{"formula": "cubic ordered AlSb₀.₁₂₅As₀.₈₇₅", "sg": "F4̄3m", "case": "Be-for-Al substitution, ordered alloy, 16e, first shell of 3 As and 1 Sb at 2.49 Å on average, atoms exchanged with elemental reservoirs", "xc": "HSE", "remark": "not checked against measurements", "midgap formation energy [eV]": 0.85, "lowest-formation-energy charge state at midgap [e]": -1, "formation energy in the 0 charge state with the Fermi level at the valence band maximum [eV]": 1.44, "formation energy in the -1 charge state with the Fermi level at the valence band maximum [eV]": 1.69}
{"formula": "ZnInGaO4", "sg": "R3m", "case": "W on In's site, ordered model, charge +2, 1 unpaired electron, no free-carrier scattering, 1e20 defects/cm³, averaged over directions", "xc": "PBEsol (partly with r2SCAN force constants) + T-matrix and Boltzmann transport", "remark": "the same calculation in r2SCAN missed its lab check on dopants that give free carriers; the defect's scattering is probably a little low; leaves out scattering by the defect's spin or reorientation; the change in the bonds probably reaches beyond the atoms calculated; the real, disordered material conducts heat much less well; sensitive to a small gap between the defect's levels", "lattice thermal conductivity κ_L at 200 K [W/mK]": 25.9, "lattice thermal conductivity κ_L at 400 K [W/mK]": 12.5, "lattice thermal conductivity κ_L at 600 K [W/mK]": 8.43}
{"formula": "β-Si3N4", "sg": "P63/m", "case": "Si on N's site next to Ti on Si's site, charge 0, spin 1/2, on the N site with 3 Si at a mean 1.73 Å, about Cs symmetry, nucleus: Si with 4 N at 1.71 to 1.75 Å, 3.48 Å from the atom with the most spin, mean of 2 alike", "xc": "HSE", "Voronoi spin population of the atom [electrons]": 0.003, "s-projected spin magnetization within the atom's PAW sphere [electrons]": 0.001, "local p-channel spin population (PAW-sphere projection) [electrons]": 0.002}
{"formula": "the reaction SiHCl3* → SiCl3* + H* on Si-terminated NbSi2(10-12) precovered with 3.9 N(CH3)2 per nm²", "case": "1.53 nm² cell", "xc": "harmonic transition-state theory on r2SCAN+rVV10//rev-vdW-DF2", "remark": "the same calculation in rev-vdW-DF2 missed its lab check on clean surfaces' barriers; the surface itself rearranges; the barrier may be too low, as DFT didn't follow the whole path; may be too fast, as any rise to the separated fragments isn't counted", "log10 k_fwd (s⁻¹) at 200 °C": 2.4, "log10 k_fwd (s⁻¹) at 300 °C": 4.2, "log10 k_fwd (s⁻¹) at 400 °C": 5.4, "log10(reaction probability per collision from the gas) at 300 °C, site blocking by the layer ignored": -8.4}
{"formula": "near-interface V_Ga at SiO₂/GaN(11̄00)", "case": "depth in GaN = 0.6 Å relative to interface 2, first-shell neighbours 3×N, 1×O", "xc": "HSE", "remark": "one site in one model", "net spin moment of the cell at charge 0 [μB]": 1, "R_min(N-N) across the vacancy (charge 0) [Å]": 1.34, "largest atomic Hirshfeld spin population, on N, charge state 0 [μB]": 0.46}
{"formula": "GaAs (gallium(III) arsenide)", "case": "Zn-for-Ga substitution neighboring a Ga monovacancy, N↑ − N↓ equivalent to 2 μB at q = 0 and 1 μB at q = -1", "xc": "HISS", "remark": "the same atoms are lower as another defect; it has rearranged away from the named sites; such values missed their lab check", "vertical emission energy for radiative electron capture at charge state 0 [eV]": 0.28, "vertical absorption energy for exciting an electron from the defect at charge -1 to the conduction band [eV]": 1.59, "vertical emission energy for radiative hole capture at charge state -1 [eV]": 0.12, "vertical photoionisation energy for hole release from charge state 0 [eV]": 1.44}
{"formula": "hexagonal VN (vanadium mononitride)", "sg": "P6̄m2", "case": "interstitial Ag (Agᵢ) diffusion", "xc": "r²SCAN", "remark": "not checked against measurements", "energy of the true interstitial relative to the lowest-energy configuration, in which it occupies a host site [eV]": 0.88}
{"formula": "Ni₃₆Al₂₄N₄₀ in amorphous form", "case": "melt-quench structure, spins initialised parallel", "xc": "r2SCAN on PBEsol geometries", "remark": "some light atoms bonded to each other; its elements have begun to separate, so it may depend on the cell's size; not fully relaxed; this functional tends to overestimate metals' moments; a learned potential made the glass", "g(E_F) [states/(eV atom)]": 0.33}
{"formula": "tetragonal (P42/nmc) ZrO2 with Si on 3.12% of the cation sites and Ce on 3.12% of the cation sites", "case": "stress-free, one quasi-random Zr30SiCeO64 cell", "xc": "r2SCAN+rVV10", "mean Born effective charge on Si atoms [e]": 3.79, "mean Born effective charge on Zr atoms [e]": 5.45, "mean Born effective charge on Ce atoms [e]": 5.37, "mean Born effective charge on O atoms [e]": -2.70}
{"formula": "adsorbate-free Pt(111)", "case": "band of the antisymmetric Mo-Cl stretch of Cl bonded to Mo (one mode per cell) at the reacting site after the step MoO2Cl2 → MoOCl2* + O*, cell covering 1.1 square nanometres", "xc": "GGA-PBEsol", "remark": "the product may have lower forms", "⟨d⟩ of the stretching bonds [Å]": 2.264}
{"formula": "SiH₃N(CH₃)₂* → SiH₂N(CH₃)₂* + H* on the Sc/Si-terminated ScSi(010) surface (lattice constants c < a < b)", "xc": "RPBE//rev-vdW-DF2", "remark": "not checked against measurements", "energy change of the surface reaction, each species adsorbed on its own [eV]": -0.37}
{"formula": "amorphous In-Ga-Zn-O (In:Ga:Zn = 1:1:4)", "case": "In atom (bonded to 4 O; to 5 O without the defect; 2.14 Å from the defect) at an O vacancy (charge 0; the missing O was bonded to 1 In, 1 Ga and 2 Zn; nearest metals Ga at 1.6 Å, Zn at 1.7 Å, In at 2.1 Å, Zn at 2.6 Å and Ga at 3.3 Å)", "xc": "r²SCAN", "remark": "not checked against measurements; a learned potential made the glass; with the core hole its sign may differ", "initial-state In 1s core-level shift (CLS) from the mean In binding energy in the defect-free film [eV]": 0.70, "initial-state contribution to the In 1s binding energy shift, referenced to the same atom with no defect present [eV]": 0.41}
{"formula": "bare NiAl(110)", "case": "ordered monolayer of the phosphonic acid C12H27O3P (R-PO(OH)2 → RPO3* + H2, R = dodecyl), 3.46 molecules per nm², 2 per cell", "xc": "rev-vdW-DF2", "remark": "this kind of calculation missed its lab check; such changes were mostly too negative; the molecules pull a cation off the surface, and may etch it", "work function shift relative to the uncoated surface [eV]": -1.31}
{"formula": "HCOOH(ads) on Ru(101̄5) precovered with cyclopentadienyl (Cp) groups at 1.8 per nm²", "case": "1.69 nm² of surface per periodic cell", "xc": "rev-vdW-DF2", "net atoms-in-molecules (AIM) charge of the adsorbate [e]": -0.55, "adsorption-induced work function shift Δφ [eV]": 0.09, "harmonic ν_max of the adsorbate [cm-1]": 3374}
{"formula": "interstitial hydrogen near the SiO₂-on-Si₀.₅Ge₀.₅(001) interface, Si₀.₅Ge₀.₅ strained to Si", "case": "0.6 Å into the amorphous SiO2 from interface 1, bonded to 1 Si at charge +1, bonded to 1 Si at charge -1, Fermi level at the VBM of Si0.5Ge0.5, against H2 molecules", "xc": "r²SCAN", "remark": "one site in one model; includes a wider rearrangement of the stack; its rebonding leaves an atom further out short of a bond; not checked against measurements", "formation energy, charge state 0 [eV]": 0.26, "formation energy, charge state -1 [eV]": 0.79}
{"formula": "reaction Rh(acac)(cod)* → Rh(cyclo[CCH2CH2CHCHCH2CH2CH])(acac)* + H* on Rh(211) precovered with 5.6 Al per nm²", "case": "1.78 nm² cell, acac: acetylacetonate, cod: 1,5-cyclooctadiene", "xc": "RPBE//rev-vdW-DF2", "transition-state energy referenced to the vapor-phase reactant [eV]": 0.12}
{"formula": "α-cristobalite SiO₂(101) with a single-silanol surface concentration of 4.9 × 10¹⁴ cm⁻²", "case": "reaction Sn-O-H* + InMe3 → Sn-O-InMe2* + CH4 (next cycle's ligand exchange; following O-H* + SnCl4 → O-SnCl3* + HCl and then O-SnCl3* + H2O → O-SnCl2(OH)* + HCl and then O-SnCl2(OH)* + H2O → O-SnCl(OH)2* + HCl and then O-SnCl(OH)2* + H2O → O-Sn(OH)3* + HCl; the grafted Sn is bonded to one O and one OH of the surface), calculated in a cell of 1.63 square nanometers", "xc": "rev-vdW-DF2//r2SCAN+rVV10", "remark": "not checked against measurements; the starting surface has a lower form", "E_ads before reaction (negative = bound) [eV]": -0.83}
{"formula": "a-GaZnO (Ga:Zn = 1:1)", "case": "Zn atom (with a share of the trapped electrons; neighbours O at 2.02, 2.06 and 2.09 Å; nearest metal Ga at 2.52 Å; 1.53 Å from the defect) at an O vacancy (charge 0; the missing O was bonded to 2 Ga and 1 Zn; nearest metals Zn at 1.5 Å, Ga at 1.6 Å, Ga at 2.5 Å, Zn at 3.0 Å and Ga at 3.3 Å)", "xc": "r²SCAN", "remark": "such values missed their lab check; a learned potential made the glass", "⁶⁷Zn C_Q [MHz]": -15.4, "asymmetry η_Q of the quadrupole coupling tensor": 0.45}
{"formula": "aqueous cleavage of the Si-Si bond of Si(OSiH3)2(SiH3)-SiH3 (a cluster model of silicon under its native oxide) by F⁻", "case": "3 additional explicit water molecules, 1 M etchant, associative pathway, not the lowest path found", "xc": "LC-ωPBE-D3(BJ)/SMD//B3LYP-D4", "remark": "this method missed its lab check; rough, as a constrained structure stands in for a saddle", "ΔG‡ at 25 °C (maximum rise in G from the reactants or any prior minimum) [kJ mol⁻¹]": 76.2}
{"formula": "fluorinated (1̄11) facet of m-HfO₂ carrying 18.3 F per nm²", "case": "one impact of a neutral 50 eV Ar atom, at 75° polar incidence onto a 0 K slab, trajectory passing 0.66 Å from F 1.8 Å over the top and 1.29 Å from F 1.0 Å over the top, depths measured from the host's highest atom, positive downward, negative above", "xc": "r2SCAN molecular dynamics", "remark": "one trajectory, not a mean", "projectile depth at 99.2 fs [Å]": -4.24}
{"formula": "wurtzite AlN co-doped with Ga (8.33% of cation sites) and La (8.33% of cation sites)", "case": "zero pressure, single Al₄₀Ga₄La₄N₄₈ SQS realization, uniform (no nucleation or domain walls) switching through the layered hexagonal structure", "xc": "r²SCAN", "remark": "not checked against measurements", "energy barrier for polarization reversal [meV per formula unit]": 309.9, "energy of the switched state referenced to the as-built state, dopants staying on the same sites [meV per formula unit]": 4.4, "½ΔP on switching, c-axis component [μC/cm²]": 127.5}
{"formula": "amorphous In-Ga-Zn-O (In:Ga:Zn = 2:1:3)", "case": "Ga atom (bonded to 4 O; 3.34 Å from the defect) at an O vacancy holding one H (charge -1; as H on metal; the missing O was bonded to 1 In and 3 Zn; nearest metals In at 1.6 Å, Zn at 2.0 Å, Zn at 2.0 Å, Zn at 2.2 Å and Zn at 3.1 Å)", "xc": "r²SCAN", "remark": "not checked against measurements; a learned potential made the glass; it may ionize in a larger cell; metals trap two of the electrons, and in HSE06 such forms are almost never as stable as charge +1; without the cell's charged background, about 0.2 eV higher per unit of positive charge; with the core hole its sign may differ", "initial-state Ga 1s core-level shift (CLS) from the mean Ga binding energy in the defect-free film [eV]": -0.04, "initial-state contribution to the Ga 1s binding energy shift, referenced to the same atom with no defect present [eV]": -0.16}
{"formula": "amorphous Ga2O3", "case": "O atom (bonded to 3 Ga at 1.85 to 1.88 Å) (the lower in coupling of 2 such), defect-free, quenched sample 8", "xc": "r2SCAN with semicore states", "remark": "such values missed their lab check; a learned potential made the glass", "¹⁷O quadrupolar coupling constant C_Q [MHz]": 4.91}
{"formula": "H2 adsorbed on GaN(0001), with OH on three in four of the top Ga atoms and H2O on the rest", "case": "coverage 0.95 per nm², intact", "xc": "r2SCAN+rVV10", "remark": "the slab has an unscreened polarization field; the surface is metastable, as it has a lower form", "net QTAIM charge of the adsorbate [e]": 0.00, "change in vacuum level on adsorption [eV]": 0.00}